When Sn3InPt4Ba2 [No. 115] is calculated with r2SCAN, the unscreened Drude plasma frequency ħω_p is 4.11 eV, the lowest principal unscreened plasma frequency is 3.23 eV, the energy of the lowest plasmon mode is 11.59 eV, the −ε′/ε″ (633 nm) is 0.51, the opaque-surface solar absorptance α_sol is 38 % and the luminous transmittance of a 10 nm thick film is 35 %.
When Pt6Ba2SiSb [No. 12] is calculated with r2SCAN, the unscreened Drude plasma frequency ħω_p is 3.36 eV, the lowest principal unscreened plasma frequency is 2.60 eV, the energy of the lowest plasmon mode is 11.47 eV, the opaque-surface solar absorptance α_sol is 45 %, the luminous transmittance of a 10 nm thick film is 24 % and the energy width ΔE of the hyperbolic window is 0.00 eV.
When SnIn2La3 [No. 164] is calculated with r2SCAN, the unscreened Drude plasma frequency ħω_p is 3.00 eV, the lowest principal unscreened plasma frequency is 2.94 eV, the energy of the lowest plasmon mode is 11.74 eV, the −ε′/ε″ (633 nm) is 0.40, the opaque-surface solar absorptance α_sol is 39 % and the luminous transmittance of a 10 nm thick film is 26 %.
We ran r2SCAN on ReNb4 [No. 166] and found that its unscreened Drude plasma frequency ħω_p is 6.27 eV, its lowest principal unscreened plasma frequency is 5.81 eV, its energy of the lowest plasmon mode is 11.99 eV, its −ε′/ε″ (633 nm) is 0.16, its opaque-surface solar absorptance α_sol is 33 % and its luminous transmittance of a 10 nm thick film is 17 %.
When Al4ZnBa2Si3 [No. 115] is calculated with r2SCAN, the unscreened Drude plasma frequency ħω_p is 4.47 eV, the lowest principal unscreened plasma frequency is 1.31 eV, the energy of the lowest plasmon mode is 12.58 eV, the −ε′/ε″ (633 nm) is 0.03, the opaque-surface solar absorptance α_sol is 41 % and the luminous transmittance of a 10 nm thick film is 21 %.
When CoV3Zr2 [No. 166] is calculated with r2SCAN, the unscreened Drude plasma frequency ħω_p is 2.78 eV, the lowest principal unscreened plasma frequency is 2.68 eV, the energy of the lowest plasmon mode is 9.57 eV, the −ε′/ε″ (633 nm) is 0.25, the opaque-surface solar absorptance α_sol is 36 % and the luminous transmittance of a 10 nm thick film is 18 %.
When Zn2Au8Pd [No. 12] is calculated with r2SCAN, the unscreened Drude plasma frequency ħω_p is 7.43 eV, the lowest principal unscreened plasma frequency is 7.10 eV, the −ε′/ε″ (633 nm) is 1.2, the opaque-surface solar absorptance α_sol is 24 %, the luminous transmittance of a 10 nm thick film is 39 % and the energy width ΔE of the hyperbolic window is 0.00 eV.
When Y2Sc3Pd4Si6 [Immm] is calculated with r2SCAN, the unscreened Drude plasma frequency ħω_p is 2.22 eV, the lowest principal unscreened plasma frequency is 1.55 eV, the energy of the lowest plasmon mode is 16.23 eV, the opaque-surface solar absorptance α_sol is 51 %, the luminous transmittance of a 10 nm thick film is 25 % and the energy width ΔE of the hyperbolic window is 0.00 eV.
We ran r2SCAN+rVV10 on BiY4Te3 [No. 65] and found that its unscreened Drude plasma frequency ħω_p is 4.64 eV, its energy of the lowest plasmon mode is 15.72 eV, its opaque-surface solar absorptance α_sol is 52 %, its luminous transmittance of a 10 nm thick film is 62 %, its energy width ΔE of the hyperbolic window is 0.00 eV and its average imaginary part of the interband relative permittivity (800–2500 nm) is 2.9.
When B33 NiHf [No. 63] is calculated with r2SCAN, the unscreened Drude plasma frequency ħω_p is 3.88 eV, the lowest principal unscreened plasma frequency is 3.55 eV, the energy of the lowest plasmon mode is 15.93 eV, the −ε′/ε″ (633 nm) is 0.05, the opaque-surface solar absorptance α_sol is 41 % and the luminous transmittance of a 10 nm thick film is 24 %.
When AlPt8 [No. 139] is calculated with r2SCAN, the unscreened Drude plasma frequency ħω_p is 6.39 eV, the lowest principal unscreened plasma frequency is 6.15 eV, the −ε′/ε″ (633 nm) is 0.68, the opaque-surface solar absorptance α_sol is 26 %, the luminous transmittance of a 10 nm thick film is 20 % and the energy width ΔE of the hyperbolic window is 0.00 eV.
We ran r2SCAN on NiPdCuSn [F-43m] and found that its unscreened Drude plasma frequency ħω_p is 7.16 eV, its energy of the lowest plasmon mode is 13.29 eV, its −ε′/ε″ (633 nm) is 0.31, its opaque-surface solar absorptance α_sol is 36 %, its luminous transmittance of a 10 nm thick film is 39 % and its average imaginary part of the interband relative permittivity (800–2500 nm) is 5.9.
We ran r2SCAN on Pt3Rh [No. 221] and found that its unscreened Drude plasma frequency ħω_p is 8.00 eV, its −ε′/ε″ (633 nm) is 0.87, its opaque-surface solar absorptance α_sol is 21 %, its luminous transmittance of a 10 nm thick film is 14 % and its average imaginary part of the interband relative permittivity (800–2500 nm) is 53.
We ran r2SCAN on PtNi2Ge [No. 63] and found that its unscreened Drude plasma frequency ħω_p is 4.59 eV, its lowest principal unscreened plasma frequency is 4.34 eV, its energy of the lowest plasmon mode is 17.04 eV, its −ε′/ε″ (633 nm) is 0.24, its opaque-surface solar absorptance α_sol is 40 % and its luminous transmittance of a 10 nm thick film is 29 %.
When RuTiSb [No. 62] is calculated with r2SCAN, the unscreened Drude plasma frequency ħω_p is 2.68 eV, the lowest principal unscreened plasma frequency is 2.51 eV, the energy of the lowest plasmon mode is 19.59 eV, the opaque-surface solar absorptance α_sol is 47 %, the luminous transmittance of a 10 nm thick film is 18 % and the energy width ΔE of the hyperbolic window is 0.00 eV.
We ran r2SCAN on TaSc2MgN4 [No. 10] and found that its unscreened Drude plasma frequency ħω_p is 4.72 eV, its lowest principal unscreened plasma frequency is 4.28 eV, its energy of the lowest plasmon mode is 1.92 eV, its spectral width of the transmission window above the plasmon is 0.75 eV, its opaque-surface solar absorptance α_sol is 55 % and its luminous transmittance of a 10 nm thick film is 89 %.
When Zr2ScMgN4 [No. 74] is calculated with r2SCAN, the unscreened Drude plasma frequency ħω_p is 4.77 eV, the lowest principal unscreened plasma frequency is 4.51 eV, the energy of the lowest plasmon mode is 1.77 eV, the spectral width of the transmission window above the plasmon is 1.03 eV, the opaque-surface solar absorptance α_sol is 53 % and the luminous transmittance of a 10 nm thick film is 92 %.
When Ta2Eu3N6 [No. 139] is calculated with r2SCAN, the unscreened Drude plasma frequency ħω_p is 1.37 eV, the lowest principal unscreened plasma frequency is 0.57 eV, the energy of the lowest plasmon mode is 13.66 eV, the opaque-surface solar absorptance α_sol is 73 %, the luminous transmittance of a 10 nm thick film is 57 % and the energy width ΔE of the hyperbolic window is 0.00 eV.
When Y5Br8 [No. 12] is calculated with r2SCAN+rVV10, the unscreened Drude plasma frequency ħω_p is 1.29 eV, the lowest principal unscreened plasma frequency is 0.30 eV, the energy of the lowest plasmon mode is 0.78 eV, the spectral width of the transmission window above the plasmon is 0.34 eV, the opaque-surface solar absorptance α_sol is 77 % and the luminous transmittance of a 10 nm thick film is 64 %.
When Mn12Dy [No. 119] is calculated with r2SCAN, the unscreened Drude plasma frequency ħω_p is 1.24 eV, the lowest principal unscreened plasma frequency is 0.86 eV, the energy of the lowest plasmon mode is 13.32 eV, the opaque-surface solar absorptance α_sol is 47 %, the luminous transmittance of a 10 nm thick film is 28 % and the energy width ΔE of the hyperbolic window is 0.00 eV.
We ran r2SCAN on Co3SnN [Fd-3m] and found that its unscreened Drude plasma frequency ħω_p is 1.64 eV, its energy of the lowest plasmon mode is 14.44 eV, its opaque-surface solar absorptance α_sol is 45 %, its luminous transmittance of a 10 nm thick film is 22 % and its average imaginary part of the interband relative permittivity (800–2500 nm) is 37.
We ran r2SCAN on SnIr2BaSb [No. 11] and found that its unscreened Drude plasma frequency ħω_p is 3.50 eV, its lowest principal unscreened plasma frequency is 2.21 eV, its energy of the lowest plasmon mode is 12.12 eV, its −ε′/ε″ (633 nm) is 0.22, its opaque-surface solar absorptance α_sol is 42 % and its luminous transmittance of a 10 nm thick film is 32 %.
We ran r2SCAN on GaZr2 [No. 140] and found that its unscreened Drude plasma frequency ħω_p is 4.09 eV, its lowest principal unscreened plasma frequency is 3.61 eV, its energy of the lowest plasmon mode is 16.41 eV, its opaque-surface solar absorptance α_sol is 43 %, its luminous transmittance of a 10 nm thick film is 28 % and its energy width ΔE of the hyperbolic window is 0.00 eV.
We ran r2SCAN on Os4NdP12 [No. 204] and found that its unscreened Drude plasma frequency ħω_p is 1.68 eV, its energy of the lowest plasmon mode is 20.86 eV, its opaque-surface solar absorptance α_sol is 60 %, its luminous transmittance of a 10 nm thick film is 31 % and its average imaginary part of the interband relative permittivity (800–2500 nm) is 7.4.
We ran r2SCAN+rVV10 on SnAs2 [No. 205] and found that its unscreened Drude plasma frequency ħω_p is 3.06 eV, its energy of the lowest plasmon mode is 16.63 eV, its opaque-surface solar absorptance α_sol is 50 %, its luminous transmittance of a 10 nm thick film is 19 % and its average imaginary part of the interband relative permittivity (800–2500 nm) is 17.
We ran r2SCAN on ZnTi6Se2 [No. 189] and found that its unscreened Drude plasma frequency ħω_p is 1.81 eV, its lowest principal unscreened plasma frequency is 1.64 eV, its energy of the lowest plasmon mode is 11.28 eV, its −ε′/ε″ (633 nm) is 0.23, its opaque-surface solar absorptance α_sol is 41 % and its luminous transmittance of a 10 nm thick film is 23 %.
We ran r2SCAN on Ti4GeN2 [Cmcm] and found that its unscreened Drude plasma frequency ħω_p is 2.95 eV, its lowest principal unscreened plasma frequency is 2.09 eV, its energy of the lowest plasmon mode is 16.30 eV, its −ε′/ε″ (633 nm) is 0.11, its opaque-surface solar absorptance α_sol is 43 % and its luminous transmittance of a 10 nm thick film is 28 %.
We ran r2SCAN on Ga4Pt2YCa [No. 38] and found that its unscreened Drude plasma frequency ħω_p is 4.74 eV, its lowest principal unscreened plasma frequency is 4.18 eV, its energy of the lowest plasmon mode is 14.02 eV, its opaque-surface solar absorptance α_sol is 42 %, its luminous transmittance of a 10 nm thick film is 24 % and its energy width ΔE of the hyperbolic window is 0.00 eV.
We ran r2SCAN on Pt2NiZr [No. 123] and found that its unscreened Drude plasma frequency ħω_p is 2.46 eV, its energy of the lowest plasmon mode is 13.67 eV, its opaque-surface solar absorptance α_sol is 42 %, its luminous transmittance of a 10 nm thick film is 11 %, its energy width ΔE of the hyperbolic window is 0.00 eV and its average imaginary part of the interband relative permittivity (800–2500 nm) is 17.
When Ir2MoGe3 [No. 26] is calculated with r2SCAN, the unscreened Drude plasma frequency ħω_p is 2.97 eV, the lowest principal unscreened plasma frequency is 1.96 eV, the energy of the lowest plasmon mode is 21.37 eV, the opaque-surface solar absorptance α_sol is 49 %, the luminous transmittance of a 10 nm thick film is 29 % and the energy width ΔE of the hyperbolic window is 0.00 eV.
We ran r2SCAN on CuRhMgY [No. 216] and found that its unscreened Drude plasma frequency ħω_p is 5.67 eV, its energy of the lowest plasmon mode is 12.53 eV, its −ε′/ε″ (633 nm) is 0.66, its opaque-surface solar absorptance α_sol is 33 %, its luminous transmittance of a 10 nm thick film is 39 % and its average imaginary part of the interband relative permittivity (800–2500 nm) is 31.
We ran r2SCAN on AlIn2PdRh2Zr3 [No. 38] and found that its unscreened Drude plasma frequency ħω_p is 2.84 eV, its lowest principal unscreened plasma frequency is 1.50 eV, its energy of the lowest plasmon mode is 14.25 eV, its opaque-surface solar absorptance α_sol is 44 %, its luminous transmittance of a 10 nm thick film is 18 % and its energy width ΔE of the hyperbolic window is 0.34 eV.